gaseous MgBr2, name: magnesium dibromide
functional: binary-encounter-Bethe (BEB) theory on G0W0 levels//ωB97X-D3(BJ)
remark: this method missed its lab check
peak electron-impact TICS: 11.4 Å²

reaction RhCp(CO)2* + H* → Rh(CO)2* + CpH* on Rh(100)
functional: harmonic transition-state theory on rev-vdW-DF2
remark: this method missed its lab check on barriers; an adsorbate's ring lies on the surface, and has nearly left its metal; the saddle is only one stage's, and another may be higher; DFT didn't follow the whole path
log10 of the forward rate constant in s⁻¹ at 200 °C, per site at unit coverages: 1.7
log10 of the forward rate constant in s⁻¹ at 300 °C, per site at unit coverages: 3.7
log10 of the forward rate constant in s⁻¹ at 400 °C, per site at unit coverages: 5.1

amorphous In-Zn oxide (In:Zn = 2:1), Zn atom (bonded to 4 O; 3.11 Å from the defect) at an O vacancy (charge 0; the missing O was bonded to 3 In; nearest metals In at 1.6 Å, In at 2.0 Å, In at 2.4 Å, Zn at 3.1 Å and In at 3.5 Å)
functional: DFT-r2SCAN
remark: such values missed their lab check; a learned potential made the glass; the sign means little, as η is near 1
QCC C_Q for Zn-67: 17.1 MHz
EFG tensor asymmetry: 0.93

amorphous phase of Ru54Al36N10, melt-quench model
functional: DFT-PBEsol
remark: a learned potential made the glass
minimum N–N pair distance r_min: 2.55 Å
separation of the closest N–Al pair: 1.84 Å
separation of the closest N–Ru pair: 1.90 Å
minimum Al–Al pair distance r_min: 2.47 Å
separation of the closest Al–Ru pair: 2.35 Å
minimum Ru–Ru pair distance r_min: 2.35 Å

reaction Sc(N(CH3)2)3(g) + 1/3 Si3H8(g) → ScSi(s) + 3 CH3NCH2(g) + 17/6 H2(g)
functional: optB88-vdW//rev-vdW-DF2
remark: this method missed its lab check, putting depositions too far uphill
reaction energy (electronic): 2.72 eV
ΔG at 200 °C with each gas at 1 bar: -0.55 eV
ΔG at 300 °C with each gas at 1 bar: -1.12 eV
ΔG at 400 °C with each gas at 1 bar: -1.70 eV

clean (0001) surface of ruthenium, one impact of a neutral 25 eV F atom, incidence ⊥ surface, top-layer Ru 0.77 Å off the incident axis, another Ru 1.30 Å off it at depth 2.0 Å, slab T = 0 K, depth from the top host atom (+ below, − above)
functional: r2SCAN molecular dynamics
remark: one trajectory, not a mean
slab kinetic energy at 28.3 fs: 7.21 eV
slab kinetic energy at 33 fs: 5.58 eV
slab kinetic energy at 37.6 fs: 4.40 eV
slab kinetic energy at 46.8 fs: 4.55 eV
slab kinetic energy at 51.6 fs: 4.81 eV
slab kinetic energy at 92.7 fs: 3.20 eV

thermal ALD of TiSi2 on Si/Ti-terminated C54-TiSi2(131) (axes a < b < c) from TiBr4, then SiH2I2, doses: 10 Pa for 2 s then 100 Pa for 10 s, with 5 s purges
functional: a mean-field microkinetic model on rev-vdW-DF2 (worse than guessing on published processes)
remark: this model missed its lab check; some by-products' volatility is assumed; by-products leave only because the model's crowding weakens their binding; self-limited growth
net GPC (Si, 400 °C): 0.56 atoms/nm²
net GPC (Ti, 400 °C): 0.28 atoms/nm²

one H2O molecule on free-standing graphene with a 16-atom hole (four rings, fused as in pyrene) whose 10 rim atoms each carry one F, at the equilibrium physisorption geometry
functional: r2SCAN+rVV10
remark: the spin state depends on the k-mesh
total magnetization: 0.16 Bohr magnetons

Co at the Σ3 (111)[1-10] symmetric tilt grain boundary (coherent twin) in fcc Ir, substituting for Ir, 1.3 solute atoms per nm²
functional: r2SCAN + Landauer transport
remark: this method missed its lab check on pure metals' clean boundaries; the functionals differ widely on the added resistance; what a magnetic solute adds depends strongly on the functional; may not be converged
excess specific resistance relative to the clean boundary: 0.0637 fΩ m²
RA: 0.162 fΩ m²
average electron reflection coefficient: 23.4 %
area-normalized Landauer conductance: 1.449 ×10¹⁵ S/m²

monoclinic ZrO2 [P21/c], La on Zr's site next to a vacancy of O, charge 0, spin 1/2, on the O site with 3 Zr at a mean 2.09 Å, about C1 symmetry, nucleus: O with 4 Zr at 2.16 to 2.31 Å, 5.65 Å from the atom with the most spin
functional: PBEsol on HSE06 geometries
isotropic hyperfine parameter a for ¹⁷O: -18.8 MHz
anisotropic ¹⁷O hyperfine coupling constant b (A∥ = a + 2b): -1.89 MHz
¹⁷O CQ: -0.90 MHz
Voronoi spin population of the atom: 0.016 electrons

dissociation of adsorbed AlH(CH3)2 into adsorbed Al(CH3)2 and H on the I-covered, Al-terminated Al3Ta(110) surface (5.7 I nm⁻²), supercell area of 1.4 nm²
functional: rev-vdW-DF2
remark: this method missed its lab check on clean surfaces' barriers; an adsorbed state may be short-lived
activation energy from the adsorbed reactant: 0.35 eV
reverse activation energy relative to the separately adsorbed products: 0.80 eV

decomposition of surface-bound cyclo[CH(SiH3)CHCHCHCH] to surface cyclopentadienyl and surface SiH3 on Mo5Si3(110) terminated by Si
functional: harmonic transition-state theory on RPBE//rev-vdW-DF2
remark: it probably has a faster way to split
log10 of the forward rate constant in s⁻¹ at 200 °C: 2.3
log10 of the forward rate constant in s⁻¹ at 300 °C: 4.3
log10 of the forward rate constant in s⁻¹ at 400 °C: 5.8
log10(k_rev/s⁻¹) at 300 °C, per site at unit coverages: 0.6
log10 of the reactive sticking coefficient at 300 °C: -11.8